Calculated properties

Formula & System & Theory & Result \\
\hline
gaseous InH2(OH2)⁻ & singlet, in loosely held pieces, anion of: aquadihydridoindium & ωB97X-D3(BJ) & minimum internuclear distance r$_{min}$(In–H) 1.902 Å; R_In–O 3.780 Å \\
gaseous InH2(NEt2) & - & PBE0-D3(BJ) & shortest centre–ligand In–H bond length 1.709 Å; d$_{max}$(In-H), center to ligand 1.719 Å; d_In-N (central atom-ligand bond) 2.026 Å; intrinsic atomic orbital charge on the central In 0.63 e; QTAIM charge on the central In 1.22 e \\
gaseous InH2(OH) & name: dihydrido(hydroxo)indium & ωB97X-D3(BJ) & shortest center-to-ligand In-H distance 1.701 Å; center-to-ligand d$_{max}$(In–H) 1.711 Å; R_In–O 1.991 Å; bond angle ∠(H–In–H) 133 degrees; smallest hydrogen–indium–oxygen angle 112 degrees; largest H–In–O bond angle 115 degrees \\
gaseous InH3(OH2)⁻ & doublet, in loosely held pieces, anion of: aquatrihydridoindium & ωB97X-D3(BJ) & minimum internuclear distance r$_{min}$(In–H) 1.778 Å; R_In–O 3.610 Å \\